intermediate of the gas-phase ligand exchange Ir(acac)(CO)2 + GeH4 → IrH(CO)2 + GeH3OC(CH3)(CHC(CH3)(O)), singlet, whose only reacting bonds are the old Ir-O and the new Ir-H, off the path; acac: acetylacetonate; PW6B95-D3(BJ)//ωB97X-D3(BJ) (remark: not checked against measurements); enthalpy relative to the separated reactants at 298 K -20.8 kJ mol⁻¹
the aqueous oxidation of the Si-Ge bond of SiH3-GeH3 (a cluster model of SiGe) by ClO⁻, 3 further explicit waters, etchant at 1 mol/L, one-step oxidation; r2SCAN-D4/SMD//B3LYP-D4 (remark: this method missed its lab check; the change with temperature is unreliable; only the oxidant's O transfer was searched, and its Cl transfer may be much faster; ωB97M-V's barriers for Ge and SiGe are far above those from measured etch rates); common logarithm of the transition-state theory (TST) rate per bond per second in 1 molar etchant at 80 °C 6.7